First-principles data

wurtzite aluminum nitride [P6$_{3}$mc], Sr at the Al position, charge +2, spin 3/2, about Cs symmetry, nucleus: Al with 4 N at 1.87 to 1.92 Å, 1.92 Å from the atom with the most spin by r2SCAN on HSE06 geometries (remark: the ground state is unsure) => ²⁷Al C$_{Q}$ 7.10 MHz, Voronoi spin population of the atom -0.005 electrons